Calculated properties

With r2SCAN+rVV10, we obtain for a monoclinic CsSbSe2(100) slab (P2_1/c) a surface formation energy of 0.20 J m⁻².

With r2SCAN+rVV10, we obtain for an orthorhombic Na5AsS4Br2(011) slab (Amm2) (remark: perhaps lowered by a distortion) a surface formation energy of 0.33 J m⁻².

Calculations on a trigonal Ti3NbIn2C2(10-10) slab (P3m1) with PBEsol yield a surface formation energy of 2.05 J m⁻².

With r2SCAN+rVV10, we obtain for a cubic GeTe(210) slab (remark: perhaps lowered by a distortion) a surface formation energy of 0.41 J m⁻².

With r²SCAN, we obtain for an orthorhombic Ca3In2O6(012) slab (Pmc2_1) (remark: may be polar) a surface formation energy of 1.56 J m⁻².

With r2SCAN+rVV10, we obtain for a tetragonal BaAgTeF(102) slab (P4/nmm) a surface formation energy of 0.51 J m⁻².

With r²SCAN, we obtain for an antifluorite Sr2Si(110) slab a surface formation energy of 0.59 J m⁻².

With r²SCAN, we obtain for a tetragonal La2Pd2O5(110) slab (P4_2/m) a surface formation energy of 1.26 J m⁻².

With r²SCAN, we obtain for the (110) surface of SrCu2S2 (I41/amd) a surface formation energy of 0.47 J m⁻².

Calculations on a rhombohedral V5Al2C3(10-11) slab (R-3m) with r²SCAN yield a surface formation energy of 2.49 J m⁻².

With r²SCAN, we obtain for a double perovskite LiNd2OsO6(011) slab a surface formation energy of 1.12 J m⁻².

Calculations on the (01-13) surface of Nb2C (P-3m1) with r²SCAN yield a surface formation energy of 2.79 J m⁻².

With r²SCAN, we obtain for the (11-20) surface of ErMgTl (P-62m) a surface formation energy of 1.12 J m⁻².

Calculations on a cubic TaMn3(221) slab (Fm-3m) with r²SCAN yield a surface formation energy of 2.14 J m⁻².

With r²SCAN, we obtain for the (20-3) surface of Pd4Cu3 (C2/m) a surface formation energy of 1.55 J m⁻².

Calculations on a rhombohedral MoB3(11-23) slab (R-3m) with r²SCAN yield a surface formation energy of 2.76 J m⁻².

With r²SCAN, we obtain for a hexagonal BaZnBe2O4(10-11) slab (P-62c) a surface formation energy of 0.99 J m⁻².

With r²SCAN, we obtain for a hexagonal Sc2BiSe(20-21) slab (P6_3/mmc) a surface formation energy of 0.83 J m⁻².

Calculations on the (0001) surface of SnTa3S6 (P63/mcm) with r²SCAN yield a surface formation energy of 0.17 J m⁻².

Calculations on the (311) surface of Sc5O7 (C2/m) with r²SCAN yield a surface formation energy of 1.06 J m⁻².

With r²SCAN, we obtain for a perovskite CaSnO3(121) slab a surface formation energy of 1.45 J m⁻².

Calculations on a trigonal SrFeIrO6(10-11) slab (P312) with r²SCAN (remark: may be polar) yield a surface formation energy of 0.88 J m⁻².

Calculations on a monoclinic Ag2ZrF7(11-1) slab (C2/c) with r2SCAN+rVV10 yield a surface formation energy of 0.60 J m⁻².

Calculations on a hexagonal SrZn5(21-30) slab (P6/mmm) with r²SCAN yield a surface formation energy of 0.98 J m⁻².

Calculations on a monoclinic LaAuO3(001) slab (C2/m) with r²SCAN yield a surface formation energy of 0.74 J m⁻².

With r²SCAN, we obtain for a cubic HgMn2Te4(311) slab (Fd-3m) a surface formation energy of 0.30 J m⁻².

With r2SCAN+rVV10, we obtain for a monoclinic Al2SnCl8(101) slab (C2/c) a surface formation energy of 0.11 J m⁻².

With PBEsol, we obtain for a CsCl-type RhBe(110) slab a surface formation energy of 2.61 J m⁻².

With r²SCAN, we obtain for a tetragonal Mn8Rh(001) slab (I4/mmm) a surface formation energy of 1.70 J m⁻².

With r2SCAN+rVV10, we obtain for an orthorhombic Li2MgBr4(201) slab (Cmmm) a surface formation energy of 0.26 J m⁻².

With r²SCAN, we obtain for a monoclinic Ca2NdTaO6(11-3) slab (P2_1) a surface formation energy of 1.31 J m⁻².

With r2SCAN+rVV10, we obtain for a monoclinic RhPt3Bi8(100) slab (P2/m) a surface formation energy of 0.94 J m⁻².